Compound, Space group, Method, Hyperbolic bandwidth [eV], Average interband dielectric loss factor ε″ over the 800–2500 nm band
orthorhombic TaV3Mo8, Cmmm, r2SCAN, 0.00, 46
YScRh4Ga2, P4/mmm, r2SCAN, 0.00, 41
Er2Ni2In, P4/mbm, r2SCAN, 0.00, 43
orthorhombic Nb14WPt, Cmmm, r2SCAN, 0.00, 53
Ca2Ag3Ga, Cm, r2SCAN, 0.00, 44
tetragonal Ca2PdAg, P4/mmm, r2SCAN, 0.00, 26
orthorhombic In4Bi, Cmce, r²SCAN+rVV10, 0.00, 73
orthorhombic ZrNbCo, Fddd, r2SCAN, 0.00, 66
tetragonal Sr2Cu4InSn3, P-4m2, r2SCAN, 0.00, 24
Sr2Pd3CuAl4, P-4m2, r2SCAN, 0.00, 42
tetragonal YCu3Zn, I4mm, r2SCAN, 0.00, 45
orthorhombic MgIn2Ga4, Cmmm, r2SCAN, 0.00, 88
LaMg2Cu2, I4/mmm, r2SCAN, 0.00, 34
Mg2ZnAl3, Cm, r2SCAN, 0.00, 33
monoclinic Sc4Pd2Cu3, C2/m, r2SCAN, 0.00, 32
tetragonal Zr5InSb2, I4/mcm, r2SCAN, 0.00, 35
tetragonal Ni2PdAl3, P4/mmm, r2SCAN, 0.00, 6.5
orthorhombic MgIn2GaSn2, Ibam, r2SCAN, 0.00, 81
orthorhombic V6Mo5Ni, Immm, r2SCAN, 0.00, 79
orthorhombic MgAu5Zn6, Immm, r2SCAN, 0.00, 48
Zr8C3N3S2, P-3m1, r2SCAN, 0.00, 41
monoclinic ZrAuZn3, P21/m, r2SCAN, 0.00, 45
Y4Au5In, P4/mmm, r2SCAN, 0.00, 39
orthorhombic AcRh2Al5, Immm, r2SCAN, 0.00, 35
Ca2MgIr2Al, Ibam, r2SCAN, 0.00, 34
orthorhombic CaCoNi, Imma, r2SCAN, 0.00, 36
rhombohedral Y4RuCu2Zn, R-3m, r2SCAN, 0.00, 28
tetragonal Sc4MgZn5, P4/mmm, r2SCAN, 0.00, 29
BaPd8P4, I4/m, r2SCAN, 0.00, 38
tetragonal Sr2YPt4Ga3, P-4m2, r2SCAN, 0.00, 34
ScZr2Ag, Pmma, r2SCAN, 0.00, 45
tetragonal ScIrIn5, P4/mmm, r2SCAN, 0.00, 32